Simulation summary

Task: estimate the DFT (PBE) result for CsTlGe2Cl6 (space group P4/mmm) (remark: doubtful: the result may have an error that comes from the set-up or the analysis).
Answer: m_e* 0.13 m₀

Task: estimate the DFT (PBEsol) result for Li₃PS₄ (space group No. 121) (+2% uniaxial strain along [110], other dimensions held) (remark: doubtful).
Answer: hole effective mass (harmonic mean over directions) 1.287 m₀

Task: estimate the DFT (PBE) result for AlHf₆SiC₄ (space group No. 187).
Answer: N(E) within ~0.4 eV of E_F 0.264 states/eV per atom

Q: What does rev-vdW-DF2 give for GeBiSbS₄ (space group No. 160)?
A: The calculated band gap is 0.18 eV.

Task: estimate the DFT (PBE) result for HgPb₂S₃ (space group No. 156).
Answer: calculated smallest valence-to-conduction band gap at the same k-point 0.498 eV

Task: estimate the DFT (PBEsol) result for ordered In₀.₂₅Ga₀.₇₅P (space group No. 160).
Answer: volume 21.4 A^3/atom

Q: What does PBE+U give for V₂CdAs₂O₁₀ (space group No. 43)?
A: The net magnetization is 0.13 μ_B/atom.

Q: What does r2SCAN+rVV10 give for Sn₃Cd₃Zn₂O₈ (space group No. 99) (at 3 GPa)?
A: The N(E) within ~0.4 eV of E_F is 0.217 states/eV per atom.